Formula	Symmetry	System	experiment	Theory	Remark	Result
Pb2SnHfO6	P4/mmm	-	-	DFT (PBEsol)	doubtful	harmonic average of the effective mass of holes over crystal directions 1.624 m_0
SbSI	P21/m	-	SbSI (phase not stated): band gap = 1.8 eV (indirect, microrods)	r2SCAN+D3(BJ)	-	calculated bandgap 1.55 eV
PbFCl-type NdOCl	-	uniaxial [100] strain of +1%	-	DFT (PBEsol)	-	magnetization M 1.00 μ_B/atom
La2OSe2	P21/c	ε_biax = +1.6% in the (001) plane	-	DFT (PBEsol)	-	maximum first-shell bond length around lanthanum 2.458 angstrom; (001) out-of-plane strain -1.279 %
Sc3AlO6	R-3	-	-	DFT-LDA	-	formation enthalpy -3.78 eV/atom
InGa2Al3P6	Pm	-	-	DFT-LDA	-	calculated lowest direct band-gap energy E_dir 1.440 eV
alpha-cristobalite SiO2	P41212	-	-	DFT (PBEsol)	-	relative energy E_rel (reference: I-4m2 structure) -25.22 meV/atom
CaF2	P4/mmm	-	CaF2 (Fm-3m): formation enthalpy = -1220 kJ/mol (298 K)	PET-MAD-S 1.6+D3(BJ) (machine-learned potential)	-	formation enthalpy -4.06 eV/atom
VTaTe4	P2/m	-	-	TPSS	-	magnetization M 0.25 μ_B/atom
NaCu3O2	R-3m	-	-	DFT (PBEsol)	-	lowest zone-centre optic mode frequency (negative when imaginary) 61.50 1/cm
Co3NiFe4	Im-3m	uniaxial [001] strain of -1.5%	-	DFT (PBE)	-	magnetization M 2.12 μ_B/atom
TiMoC	P3m1	-	-	DFT (PBE)	-	lattice parameter along the a axis 3.014 angstrom; c 4.820 angstrom; mass per unit volume 6.824 g cm⁻³; mean distance to the closest neighbouring atom 2.119 angstrom; shortest center-to-vertex distance in the C coordination polyhedron 2.116 angstrom; maximum first-shell bond length around carbon 2.125 angstrom
Ba4CoFe8O17	C2	-	-	r2SCAN meta-GGA	-	largest local magnetic moment (spin contribution) 4.100 μB
MnGeO3 ilmenite	-	-	-	DFT (PBEsol)	doubtful	harmonic average of the effective mass of holes over crystal directions 2.375 m_0
KBiZrTiO6	Cm	-	-	DFT (PBE)	-	formation enthalpy -2.49 eV/atom
B2NAs	P-4m2	-0.5% biaxial strain in the (110) plane	-	MACE-MPA-0+D3(BJ) (machine-learned potential)	doubtful: it relaxed to a cell whose proportions differ from the given one's by over 8%	strain energy Es 0.574 meV/atom; ⟨σ∥⟩ (tension positive) -1.922 GPa